Calculated properties

YPaV2O8 [#119] by r2SCAN → calculated E_gap 0.11 eV
ZnUO4 [Cmmm] by r2SCAN → calculated E_gap 2.03 eV
Ni3Fe2V(PO4)6 [#146] by HSE06 → calculated E_gap 0.00 eV
La2InGe2 [#55] by r2SCAN → calculated E_gap 0.00 eV
Rb2NaInF6 [#225] by HSE06 → calculated E_gap 7.78 eV
Li7N2I [#160] by HSE06 → calculated E_gap 2.88 eV
LiFePuO6 [#102] by HSE06 → calculated E_gap 2.46 eV
HfZr3S8 [R-3m] by HSE06 → calculated E_gap 1.61 eV
PdSn4As2 [#12] by HSE06 → calculated E_gap 0.00 eV
PbAlF5 [I4/m] by r2SCAN → calculated E_gap 5.86 eV
Ag5HgSbO6 [P-31c] by HSE06 → calculated E_gap 0.67 eV
RbHoMgBr6 [#163] by r2SCAN+rVV10 (remark: 4f levels left out) → calculated E_gap 4.98 eV